r2SCAN predicts that tetragonal Cu4Au in I4/mmm has a density of states within about 0.2 eV of the Fermi energy of 0.296 states/eV per atom.
r2SCAN gives tetragonal Ag4ZrMg3 in P4/mmm a density of states within about 0.2 eV of the Fermi energy of 0.494 states/eV per atom.
LDA (VWN) gives orthorhombic MoNb5 in Cmmm a density of states within about 0.2 eV of the Fermi energy of 1.275 states/eV per atom.
HSE06 gives CaY2InO in P4/mmm a density of states within about 0.2 eV of the Fermi energy of 0.340 states/eV per atom, a GH of 55.81 GPa, a modulus of elasticity (Hill average) of 134.3 GPa, an elastic tensor component C11 of 150.1 GPa, an elastic tensor component C12 of 47.79 GPa and an elastic tensor component C13 of 39.90 GPa.
r2SCAN+SOC predicts that hexagonal Y2C in P6_3/mmc has a density of states within about 0.2 eV of the Fermi energy of 0.775 states/eV per atom and a relative total energy (R-3m phase taken as zero) of 33.31 meV/atom.
optB88-vdW gives rhombohedral SnNi3Ca2 in R-3m a density of states within about 0.2 eV of the Fermi energy of 0.589 states/eV per atom.
HISS+SOC predicts that hexagonal NiZnLa2Sb2 in P-6m2 has a density of states within about 0.2 eV of the Fermi energy of 0.451 states/eV per atom.
HSE06 predicts that tetragonal InAgAuPd in I-4m2 (-2.4% biaxial strain in the (100) plane) has a density of states within about 0.2 eV of the Fermi energy of 0.286 states/eV per atom, a ⟨vF⟩ of 12.65 10⁵ m/s, a strain-induced change in total energy of 7.418 meV/atom and a ⟨σ∥⟩ (tension positive) of -3.332 GPa.
LDA predicts that tetragonal NbTiHfN3 in I4mm (at 1.5 GPa) has a density of states within about 0.2 eV of the Fermi energy of 0.335 states/eV per atom.
PBEsol predicts that cubic PbHf3 in Pm-3m has a density of states within about 0.2 eV of the Fermi energy of 1.008 states/eV per atom and a ⟨vF⟩ of 3.261 10⁵ m/s.
HSE06 predicts that tetragonal InZnAgMn in P4mm (-1.5% uniaxial strain along [110]) (remark: doubtful: it relaxed to a cell whose proportions differ from the given one's by over 8%) has a density of states within about 0.2 eV of the Fermi energy of 0.284 states/eV per atom, a spin polarization P close to the Fermi level of -15.42 %, a largest local magnetic moment (spin contribution) of 4.275 Bohr magnetons, a strain-induced change in total energy of 1.067 meV/atom and a uniaxial stress σ (positive in tension) of -1.235 GPa.
LDA gives tetragonal CuYSi in P4/nmm a density of states within about 0.2 eV of the Fermi energy of 0.402 states/eV per atom.
SG4 predicts that monoclinic ordered Zr0.25Ti0.75Si in Cm (-2% uniaxial strain along [100]) has a density of states within about 0.2 eV of the Fermi energy of 0.395 states/eV per atom, a strain-induced change in total energy of 3.409 meV/atom and a uniaxial stress σ (positive in tension) of -3.295 GPa.
r2SCAN gives trigonal RuHf2 in P-3m1 a density of states within about 0.2 eV of the Fermi energy of 1.171 states/eV per atom.
PBEsol predicts that rhombohedral AlAg2Sr in R3m has a density of states within about 0.2 eV of the Fermi energy of 0.531 states/eV per atom, a ⟨vF⟩ of 6.589 10⁵ m/s, a GH of 14.38 GPa, a modulus of elasticity (Hill average) of 39.01 GPa, an elastic tensor component C11 of 98.33 GPa and an elastic tensor component C12 of 39.52 GPa.
OFR2 gives hexagonal AlAgY in P-62m a density of states within about 0.2 eV of the Fermi energy of 0.592 states/eV per atom.
AM05 predicts that Zr4GaC2S in P-6m2 has a density of states within about 0.2 eV of the Fermi energy of 0.275 states/eV per atom.
r2SCAN gives WTa2Mo3 in Cmm2 a density of states within about 0.2 eV of the Fermi energy of 0.530 states/eV per atom, an orientationally averaged unscreened plasma frequency of 6.606 eV and an orientationally averaged ρλ figure of merit of 8.986 10⁻¹⁶ Ω m².
r2SCAN gives LiSe8 in C2 a density of states within about 0.2 eV of the Fermi energy of 0.222 states/eV per atom.
r2SCAN predicts that orthorhombic ordered Hf0.75Ti0.25N in Cmmm has a density of states within about 0.2 eV of the Fermi energy of 0.367 states/eV per atom.
HSE06 predicts that LaZnSi in P-6m2 (+3% biaxial strain in the (0001) plane, other dimensions held) has a density of states within about 0.2 eV of the Fermi energy of 0.501 states/eV per atom, a ⟨vF⟩ of 4.700 10⁵ m/s, a strain-induced change in total energy of 25.95 meV/atom and a ⟨σ∥⟩ (tension positive) of 5.729 GPa.
optB86b-vdW predicts that C54 TiSi2 in Fddd (+1.2% uniaxial strain along [100]) has a density of states within about 0.2 eV of the Fermi energy of 0.371 states/eV per atom.
PBEsol predicts that tetragonal InNiLa2C in P4/mmm has a density of states within about 0.2 eV of the Fermi energy of 0.953 states/eV per atom, a GH of 32.66 GPa, a modulus of elasticity (Hill average) of 86.87 GPa, an elastic tensor component C11 of 139.1 GPa, an elastic tensor component C12 of 39.06 GPa and an elastic tensor component C13 of 54.30 GPa.
HSE06 predicts that Pt2Pd2Mg in Immm (on the lattice of Pt2Pd2Zn) has a density of states within about 0.2 eV of the Fermi energy of 0.499 states/eV per atom.
r2SCAN predicts that trigonal Cu2IrMg6 in P-3m1 has a density of states within about 0.2 eV of the Fermi energy of 0.357 states/eV per atom.
r2SCAN gives In2B3P5 in Imm2 a density of states within about 0.2 eV of the Fermi energy of 0.069 states/eV per atom.
TM gives tetragonal Sc4SbS4 in I4/m (on the lattice of Sc4AsS4) a density of states within about 0.2 eV of the Fermi energy of 0.259 states/eV per atom.
r2SCAN-L gives P-AlTi3C a density of states within about 0.2 eV of the Fermi energy of 0.596 states/eV per atom.
optB88-vdW predicts that orthorhombic Ti3WCN in Amm2 has a density of states within about 0.2 eV of the Fermi energy of 0.540 states/eV per atom.
HISS predicts that trigonal CV2 in P-3m1 (-1.2% uniaxial strain along [11-20]) has a density of states within about 0.2 eV of the Fermi energy of 0.202 states/eV per atom, a strain-induced change in total energy of -2.260 meV/atom and a uniaxial stress σ (positive in tension) of -1.777 GPa.
PBEsol+SOC predicts that tetragonal Ru2TbB2 in I4/mmm (on the lattice of TbFe2B2) has a density of states within about 0.2 eV of the Fermi energy of 1.749 states/eV per atom, a largest local magnetic moment (spin contribution) of 5.821 Bohr magnetons and a magnitude of the largest atomic orbital magnetic moment of 1.260 Bohr magnetons.
PBEsol+D3(BJ) gives tetragonal ordered Ba0.5Sr0.5Cu in P4/mmm (on the lattice of BaSrZn2) a density of states within about 0.2 eV of the Fermi energy of 0.902 states/eV per atom and a ⟨vF⟩ of 4.102 10⁵ m/s.